Computed values

YPt2Ga (P63/mmc), (10-10) surface, 11.3 Å film
functional: PBEsol
surface formation energy: 1.92 J/m2

Sr₂NiCu₃Si₂ (P3m1, no. 156), (112̄0) facet, 6.1 Å film
functional: r2SCAN+rVV10
surface formation energy: 1.33 J/m2

Rb₂PtAs₂ (Cmcm, no. 63), (100) facet, 13.2 Å film
functional: r2SCAN
surface formation energy: 0.28 J/m2

BaBe₂N₂ (I4/mcm, no. 140), (101) facet, 4.7 Å film
functional: PET-MAD-S 1.6 (machine-learned potential)
surface formation energy: 0.87 J/m2

SrCuSn₂ (Cmcm, no. 63), (001) facet, 6.8 Å film
functional: SOGGA
remark: doubtful: it includes the strain energy of another functional's geometry
surface formation energy: 0.88 J/m2

MgPd5Zn2 (I4/mmm), (100) surface, 8.2 Å film
functional: PBEsol
surface formation energy: 1.62 J/m2

Nb2RuSi2 (P4/mbm), (100) surface, 6.1 Å film
functional: r2SCAN
surface formation energy: 2.62 J/m2

Ru₃Co (P6₃/mmc, no. 194), (101̄0) facet, 4.6 Å film
functional: r2SCAN
remark: doubtful: it includes the strain energy of another functional's geometry
surface formation energy: 2.94 J/m2

Pt₃Cu (R3̄m, no. 166), (112̄0) facet, 8.2 Å film
functional: optPBE-vdW
remark: doubtful: it includes the strain energy of another functional's geometry
surface formation energy: 2.06 J/m2

V5Al3 (I4/mmm), (100) surface, 7.3 Å film
functional: r2SCAN+D3(BJ)-ATM
surface formation energy: 2.42 J/m2

LaPd₂GeSb (P4/nmm, no. 129), (110) facet, 8.9 Å film
functional: LDA
remark: doubtful: it includes the strain energy of another functional's geometry
surface formation energy: 1.27 J/m2

PdZn₃ (I4/mmm, no. 139), (100) facet, 3.7 Å film
functional: r2SCAN
surface formation energy: 1.37 J/m2

ordered GaP₀.₆Sb₀.₄ (Imm2, no. 44), (010) facet, 10.1 Å film
functional: HSE06
surface formation energy: 0.54 J/m2

ordered PbSnS₁.₅Te₀.₅ (P1̄, no. 2), (100) facet, 6.9 Å film
functional: PBEsol
remark: doubtful: the cells may differ in a second way, such as a distortion that only some of them made, so their differences needn't come from the stated change
surface formation energy: 0.59 J/m2

Zr₂AlC (R3̄m, no. 166), (112̄0) facet, 4.9 Å film
functional: r2SCAN+SOC
remark: doubtful: it includes the strain energy of another functional's geometry
surface formation energy: 2.22 J/m2

CaGa₃Al (I4mm, no. 107), (100) facet, 13.0 Å film
functional: OFR2
remark: doubtful: it includes the strain energy of another functional's geometry
surface formation energy: 0.78 J/m2

NbRh (P4/mmm), (101) surface, 11.4 Å film
functional: r2SCAN+D3(BJ)
remark: doubtful: the cells may differ in a second way, such as a distortion that only some of them made, so their differences needn't come from the stated change
surface formation energy: 2.76 J/m2

BaAg (Pnma, no. 62), (010) facet, 4.9 Å film
functional: PET-OMAD-S (machine-learned potential)
surface formation energy: 0.41 J/m2

Co₂AlSi₂ (P3̄m1, no. 164), (101̄0) facet, 6.7 Å film
functional: LDA
remark: doubtful: it includes the strain energy of another functional's geometry
surface formation energy: 2.67 J/m2

MoCoGa (F4̄3m, no. 216), (110) facet, 5.9 Å film
functional: r2SCAN+rVV10
surface formation energy: 2.97 J/m2

LaAuSi (P-6m2), (11-20) surface, 10.8 Å film
functional: MS1
remark: doubtful: it includes the strain energy of another functional's geometry
surface formation energy: 1.24 J/m2

AgCuAl₂S₄ (I4̄2m, no. 121), (100) facet, 8.0 Å film
functional: r2SCAN
surface formation energy: 1.25 J/m2

Tl2Cu2SnSe4 (Fmm2), (110) surface, 16.0 Å film
functional: HSE06
remark: doubtful: the cells may differ in a second way, such as a distortion that only some of them made, so their differences needn't come from the stated change
surface formation energy: 0.09 J/m2

TiNbMo4Ru2 (R-3m), (11-20) surface, 6.6 Å film
functional: PET-MAD-S 1.6 (machine-learned potential)
surface formation energy: 2.58 J/m2

Zr₄N₃ (I4/mmm, no. 139), (100) facet, 9.1 Å film
functional: PBEsol
surface formation energy: 1.68 J/m2

ordered In₀.₅Al₀.₅As (P3m1, no. 156), (112̄0) facet, 12.4 Å film
functional: r2SCAN
surface formation energy: 0.58 J/m2

Fe2AlB2 (P4/mbm), (100) surface, 8.3 Å film
functional: PBEsol
surface formation energy: 2.78 J/m2

NbMoN (P4/nmm, no. 129), (100) facet, 12.3 Å film
functional: HSE06
remark: doubtful: it includes the strain energy of another functional's geometry
surface formation energy: 3.33 J/m2

ZrCoSi (P4/nmm, no. 129), (100) facet, 13.0 Å film
functional: LDA
remark: doubtful: it includes the strain energy of another functional's geometry
surface formation energy: 2.57 J/m2

RbScGeBr6 (P312), (11-20) surface, 3.5 Å film
functional: PET-MAD-S 1.6+D3(BJ) (machine-learned potential)
surface formation energy: 0.22 J/m2

Sc₂Zr₃N₄ (P3̄m1, no. 164), (101̄0) facet, 5.6 Å film
functional: HSE06
remark: doubtful: it includes the strain energy of another functional's geometry
surface formation energy: 2.57 J/m2

SrGaAlSe₄ (P4/nbm, no. 125), (101) facet, 12.0 Å film
functional: LDA
remark: doubtful: it includes the strain energy of another functional's geometry
surface formation energy: 0.69 J/m2